[DFT-r2SCAN] LaIrCoO6 (No. 149) (remark: without LO-TO splitting): ω_max(Γ) = 724 1/cm
[DFT-PBEsol] Na2Pb2S3 (C2/m) (remark: without LO-TO splitting): ω_max(Γ) = 251 1/cm
[SevenNet-l3i5 (machine-learned potential)] MoIr (No. 123) (remark: without LO-TO splitting): ω_max(Γ) = 196 1/cm
[GFN1-xTB (tight binding)] Al3Ga2PAs4 (No. 44) (remark: without LO-TO splitting): ω_max(Γ) = 383 1/cm
[PET-OMat-S (machine-learned potential)] lutetium hexaboride (No. 221) (remark: without LO-TO splitting): ω_max(Γ) = 1381 1/cm
[DFT-HSE06] HfZrNiSi3 (No. 38), keeping the HfTiNiSi3 lattice (remark: without LO-TO splitting): ω_max(Γ) = 416 1/cm
[WC] Mg2SeTe (No. 166) (remark: without LO-TO splitting): ω_max(Γ) = 310 1/cm
[DFT-PBEsol] Cd8S6SeTe (No. 160) (remark: without LO-TO splitting): ω_max(Γ) = 291 1/cm
[HSE12s+SOC] RuPtO4 (No. 65) (remark: without LO-TO splitting): ω_max(Γ) = 816 1/cm
[PET-MAD-S 1.6 (machine-learned potential)] CaZn3Au4 (P4/mmm) (remark: without LO-TO splitting): ω_max(Γ) = 232 1/cm
[DFT-PBEsol] PdPt2Sb2 (No. 166) (remark: without LO-TO splitting): ω_max(Γ) = 188 1/cm
[DFT-r2SCAN] Ga2Sc2AlN5 (No. 160), pressure: 3 GPa (remark: without LO-TO splitting): ω_max(Γ) = 746 1/cm